Formula  Case  Theory  Remark  q_Bader(C) with the core hole (hole charge included) [e]  ΔN_Bader of the adsorbate (core-hole state minus ground state, overestimates charge transfer)
dried amorphous SiO2, with strained, exposed Si and 1.4 free OH per nm²  C atom (bonded to H, N and C) of intact adsorbed pyrrole, coverage 0.69 per nm²  r²SCAN on r²SCAN+rVV10 geometries  one small patch, and a learned potential made the glass; the surface is metastable, as it has a lower form; less sure, as electrons probably drifted into a level that the hole pulls down  -0.61  0.18